Calculated properties

[r2SCAN] tetragonal FrNaH2 (P4/nmm, no. 129): E_above_hull = 3 meV per atom, calculated density = 4.40 g cm⁻³, formation energy with SOC = -0.237 eV/atom
[HSE06] trigonal ZnMnSnF6 (P-31c, no. 163): maximum absolute site-projected moment within Mn spheres = 4.28 Bohr magnetons
[r²SCAN+U] monoclinic Ag5Mn2F12 (C2/m, no. 12): average net Bader charge per Ag atom = 0.91 e, average net Bader charge per Mn atom = 2.02 e, average net Bader charge per F atom = -0.71 e
[r²SCAN+rVV10] orthorhombic tin(II) carbonate (SnCO3) (Pnma, no. 62), 119Sn Mössbauer parameters: δ_IS (Sn, rel. to CaSnO3 or SnO2) = 3.65 mm/s, nuclear quadrupole splitting of Sn = 1.67 mm/s, V_zz(Sn) = -19.9 ×10²¹ V/m², η_Q(Sn) = 0.25
[r2SCAN] cubic CaAgAuIn (F-43m, no. 216): bulk modulus K = 68 GPa
[r²SCAN+U shifted to the HSE06 gap] TlMnZrF7 (Cmcm): photon energy at which the direct absorption coefficient reaches 1 μm⁻¹ = 5.91 eV, theoretical absorption onset energy minus bandgap = 0.18 eV, photon energy at which the direct absorption coefficient reaches 10 μm⁻¹ = 6.99 eV, direct absorption coefficient at 589 nm = 0.00 per μm, ideal PCE at 0.5 μm absorber thickness (direct transitions only) = 0.0 %
[HSE06] monoclinic Rb2AcUTe4 (P2/m, no. 10): theoretical band-gap energy = 1.37 eV
[r²SCAN shifted to the HSE06 gap] CaSc2O4 (Cmcm): refractive index extrapolated to infinite wavelength = 1.97, optical dielectric constant = 3.89, real refractive index (589 nm) = 2.01, optical birefringence (λ → ∞) = 0.039, Δn at 589 nm = 0.043, Abbe value = 39
[r2SCAN] CrMn3Ir12 (P4/mmm): V_zz(Cr) = -0.41 ×10²¹ V/m², η_Q(Cr) = 0.00, magnitude of C_Q(Cr) = 1.48 MHz, highest nuclear quadrupole resonance frequency of chromium = 0.742 MHz
[r2SCAN] orthorhombic Ti6RhIr (Cmmm, no. 65): mean Ti Bader volume = 12.4 Å3, mean Rh Bader volume = 24.1 Å3, mean Ir Bader volume = 26.8 Å3
[r²SCAN+rVV10 shifted to the HSE06 gap] Sr2ZnAsP (Cmc21): RI at 589 nm (along a) = 3.50, RI at 589 nm (along b) = 3.40, refractive index for 589 nm light polarised parallel to the c-axis = 3.48
[HSE06] monoclinic C12H8B2Br2O2 (P2_1/c, no. 14): theoretical min. direct gap = 3.94 eV, theoretical energy gap including spin-orbit interaction = 3.45 eV
[r2SCAN] tetragonal NiIr4 (I4/m, no. 87): Ni 3d orbital occupancy per atom = 8.7, mean energy of the filled nickel 3d states measured from the Fermi level = -2.24 eV, Ir 5d orbital occupancy per atom = 7.9, mean energy of the filled iridium 5d states measured from the Fermi level = -3.86 eV
[r²SCAN+U+rVV10] triclinic C14H18N2Ni2O14 (P-1, no. 2): C45 = 7.3 GPa, C46 = -5.6 GPa, C56 = -20.5 GPa
[r2SCAN] monoclinic TiVZn (P2_1/m, no. 11): mean Ti Bader volume = 12.1 Å3, mean V Bader volume = 15.3 Å3, mean Zn Bader volume = 17.4 Å3
[r2SCAN] CaLaNi4Ge2 (P-6m2): Drude plasma energy ħΩ_p = 5.17 eV, root mean square (RMS) electron velocity on the Fermi surface = 5.75 ×10⁵ m/s, ρλ = 11.2 ×10⁻¹⁶ Ω m², min. plasma freq. = 1.98 eV, largest principal plasma frequency = 6.18 eV, ρλ along the most favorable axis = 8.00 ×10⁻¹⁶ Ω m²
[r2SCAN] tetragonal ordered Ba0.0625Sr0.875Ca0.0625 (P4/mmm, no. 123): average volume per atom = 55.5 A^3/atom
[r2SCAN] Y5Rh4Cu (P4/mmm): ratio of absorption cross-section to particle volume for a small sphere suspended in water at wavelengths of 400 to 700 nm = 25 μm²/μm³, ratio of absorption cross-section to particle volume for a small sphere suspended in water at wavelengths of 700 to 1350 nm = 5.8 μm²/μm³
[HSE06] rhombohedral BiAuSeS (R3m, no. 160): theoretical band-gap energy = 1.34 eV
[HSE06] hexagonal close-packed krypton: theoretical min. direct gap = 8.68 eV, theoretical energy gap including spin-orbit interaction = 8.44 eV, theoretical direct band gap with SOC = 8.44 eV; vs measured: Kr (solid, Fm-3m): band gap 11.6 eV (single crystal), band gap 11.7 eV (from Wannier series limit, n=2 and 3 lines, optical exciton series)
[r²SCAN+rVV10] rhombohedral RbAcS2 (R-3m, no. 166): mean Rb Bader volume = 29.1 Å3, mean Ac Bader volume = 25.4 Å3, mean S Bader volume = 37.7 Å3
[r2SCAN] tetragonal Y2Co4Ge3P (P4mm, no. 99): Ge 4p orbital occupancy per atom = 3.0, mean energy of the filled germanium 4p states measured from the Fermi level = -3.76 eV, P 3p orbital occupancy per atom = 3.7, mean energy of the filled phosphorus 3p states measured from the Fermi level = -4.92 eV
[r2SCAN] Ba2SrYO4 (P2/m): C46 = 3.0 GPa
[r2SCAN] monoclinic NiRh2Pt6 (C2/m, no. 12): theoretical energy gap including spin-orbit interaction = 0.00 eV
[r2SCAN] monoclinic MnAu2Zn6 (C2/m, no. 12): V_zz(Mn) = 3.28 ×10²¹ V/m², η_Q(Mn) = 0.05, magnitude of C_Q(Mn) = 26.2 MHz, highest nuclear quadrupole resonance frequency of manganese = 7.85 MHz
[r2SCAN] YMn2Si2C (P4/mmm): unscreened Drude plasma energy = 3.52 eV, lowest bulk plasmon energy = 16.79 eV, solar absorptance α_s (opaque) = 45 %, VLT (10 nm film) = 28 %, mean imaginary part of the interband dielectric function from 800 to 2500 nm = 33
[r2SCAN] ZrCuSiP (P4/nmm): reflectance at a wavelength of 450 nm = 45 %, reflectance at a wavelength of 550 nm = 48 %, reflectance at a wavelength of 633 nm = 49 %, reflectance at a wavelength of 650 nm = 49 %
[r²SCAN+rVV10] C7H8Cl3N4ORe (P-1): theoretical band-gap energy = 1.36 eV
[r2SCAN] orthorhombic V4Rh3Pt (Pmma, no. 51): ΔH_f = -0.46 eV/atom
[r²SCAN+rVV10] monoclinic C10H10O2S2 (C2/c, no. 15): bulk-to-shear modulus ratio = 2.24, longitudinal sound velocity v_L = 3.67 km/s, shear wave velocity = 1.94 km/s, average sound velocity = 2.17 km/s, characteristic Debye temperature Θ = 299 K, κ_ph,min = 0.90 W/mK
[r2SCAN] hexagonal YSc6Mg (P-6m2, no. 187): average net Bader charge per Mg atom = 0.36 e
[r²SCAN+U] triclinic Li6Co2O7 (P-1, no. 2): hole mass 17° off [10−1] = 2.1 m_0, hole mass 19° off [01−1] = 5.6 m_0, hole mass 7° off [111] = 7.1 m_0